Simulation summary

Formula & Space group & Theory & Result \\
\hline
BWO & Aea2, No. 41 & GW (G₀W₀@r²SCAN) & calculated energy gap 3.67 eV \\
strontium palladium germanide (Sr2Pd6Ge) & C2/m, No. 12 & r2SCAN meta-GGA & average interband contribution to Im(ε) in the 800–2500 nm range 39 \\
Na6CdSn2 intermetallic & C2/m, No. 12 & r2SCAN meta-GGA & heat of formation -0.24 eV/atom \\
Ga5Al6 intermetallic & C2/m, No. 12 & r2SCAN meta-GGA & heat of formation 0.14 eV/atom \\
Sc4IrGa3 intermetallic & Pmm2, No. 25 & r2SCAN meta-GGA & average Bader volume of Sc 12.0 Å3; average Bader volume of Ir 28.9 Å3; average Bader volume of Ga 25.1 Å3 \\
Ba2Au7Sb & P-4m2 & r2SCAN meta-GGA & occupation n_5p per Ba atom 6.0; DOS-weighted average of E − E_F over occupied Ba 5p states -13.64 eV; occupation n_5d per Au atom 9.8; DOS-weighted average of E − E_F over occupied Au 5d states -4.20 eV; occupation n_5s per Sb atom 1.8; DOS-weighted average of E − E_F over occupied Sb 5s states -9.33 eV \\
manganese vanadium sulfide (Mn3VS8) & P63mc, No. 186 & r2SCAN meta-GGA & heat of formation -0.78 eV/atom \\
MoNi4Ru intermetallic & C2/m, No. 12 & r2SCAN meta-GGA & net spin moment 0.14 Bohr magnetons per atom \\
MoFe2Ni9 intermetallic & P4/mmm, No. 123 & r2SCAN meta-GGA & V_zz at the Mo nucleus 3.57 ×10²¹ V/m²; electric field gradient asymmetry η at the molybdenum nucleus 0.00; absolute value of the nuclear quadrupole coupling constant of molybdenum 1.90 MHz; maximum molybdenum nuclear quadrupole resonance (NQR) frequency 0.569 MHz; V_zz at the Fe nucleus -0.21 ×10²¹ V/m²; electric field gradient asymmetry η at the iron nucleus 0.00 \\
potassium platinum hydride (K3PtH5) & P4/mbm, No. 127 & r2SCAN meta-GGA & SOC-corrected cohesive energy 2.59 eV/atom \\
SrAgGaAl2 & Imm2 & r2SCAN meta-GGA & V_zz at the Sr nucleus 1.83 ×10²¹ V/m²; electric field gradient asymmetry η at the strontium nucleus 0.02; absolute value of the nuclear quadrupole coupling constant of strontium 13.5 MHz; maximum strontium nuclear quadrupole resonance (NQR) frequency 2.25 MHz; V_zz at the Ag nucleus -2.13 ×10²¹ V/m²; electric field gradient asymmetry η at the silver nucleus 0.96 \\
calcium cobalt silicide (CaCo4Si6) & I-42m, No. 121 & r2SCAN meta-GGA & unscreened Drude plasma energy 2.72 eV; smallest principal value of unscreened ħω_p 1.69 eV; lowest plasmon energy 19.39 eV; solar absorptance at zero transmittance 55 %; daylight transmittance of a 10 nm film 23 %; hyperbolic window width 0.00 eV \\